First-principles data

the gas-phase dissociative ionization e⁻ + Al(tBu)Cl2 → AlCl2⁺ + tBu + 2 e⁻ was studied in PBE0-D3(BJ)//ωB97X-D3(BJ) (remark: not checked against measurements), where its thermochemical threshold energy at 0 K equals 10.74 eV.
the gas-phase ion-pair formation e⁻ + Ga(allyl)Me2 → Ga(allyl)Me⁺ + CH3⁻ + e⁻ was studied in r2SCAN-D4//ωB97X-D3(BJ) (remark: not checked against measurements), where its thermochemical threshold energy at 0 K equals 9.08 eV.
Within r2SCAN-D4//ωB97X-D3(BJ), the gas-phase dissociative electron attachment e⁻ + ZnMe(O2CH) → ZnMe + O2CH⁻ (remark: not checked against measurements) is found to have a thermochemical threshold energy at 0 K of 1.11 eV.
the gas-phase dissociative electron attachment e⁻ + AuMe3(PMe3) → AuMe2(PMe3) + CH3⁻ was studied in ωB97M-V//ωB97X-D3(BJ) (remark: not checked against measurements), where its thermochemical threshold energy at 0 K equals 2.43 eV.
the CO + F⁻ channel of DEA to gaseous FCO was studied in B2GP-PLYP-D3(BJ)//ωB97X-D3(BJ) (remark: not checked against measurements), where its thermochemical threshold energy at 0 K equals -1.85 eV.
the HfHF⁺ + H + 2e⁻ channel in electron ionization of gaseous HfH2F was studied in r2SCAN-D4//ωB97X-D3(BJ) (remark: not checked against measurements; a structure keeps a stray imaginary mode), where its thermochemical threshold energy at 0 K equals 10.36 eV.
Within PBE0-D3(BJ)//ωB97X-D3(BJ), the gas-phase dissociative ionization e⁻ + SeH(SMe) → Se(SMe) + H⁺ + 2 e⁻ (remark: not checked against measurements) is found to have a thermochemical threshold energy at 0 K of 16.29 eV.
the fragmentation of an isolated PtO(OH) molecule into PtO⁻ and OH upon electron attachment was studied in r2SCAN-D4//ωB97X-D3(BJ) (remark: not checked against measurements), where its thermochemical threshold energy at 0 K equals 1.46 eV.
Within r2SCAN-D4//ωB97X-D3(BJ), ion-pair dissociation of gaseous SnI into Sn⁺ and I⁻ by electron impact (remark: not checked against measurements) is found to have a thermochemical threshold energy at 0 K of 7.11 eV.
the gas-phase dissociative electron attachment e⁻ + HfMeF → HfF + CH3⁻ was studied in CCSD(T)//ωB97X-D3(BJ) (remark: not checked against measurements; the spin-orbit correction may lower a closed shell slightly too much), where its thermochemical threshold energy at 0 K equals 2.88 eV.
dissociative electron ionisation of an isolated SF5Cl molecule giving neutral SF4Cl, F⁺ and 2 outgoing electrons was studied in ωB97M-V//ωB97X-D3(BJ) (remark: not checked against measurements), where its thermochemical threshold energy at 0 K equals 21.36 eV.
Within B2GP-PLYP-D3(BJ)//ωB97X-D3(BJ), dissociative ionization of gaseous AlH(NH2) by electron impact to give AlH + NH2⁺ + 2 e⁻ (remark: not checked against measurements) is found to have a thermochemical threshold energy at 0 K of 14.18 eV.